| Compound | System | Method | Remark | Thermodynamically stable charge state with E_F at the valence band maximum of amorphous In₂O₃ [e] | Most stable charge state when E_F lies at the CBM of a-In₂O₃ [e] |
|---|---|---|---|---|---|
| O vacancy with added NH near the interface of amorphous HfO₂ on amorphous In₂O₃ | 2.0 angstroms inside the HfO₂ (amorphous) from interface 1 | HISS | one site in one model; shallow levels aren't counted; the passivant doesn't stay bonded at the defect; includes a wider rearrangement of the stack | 4 | 0.00 |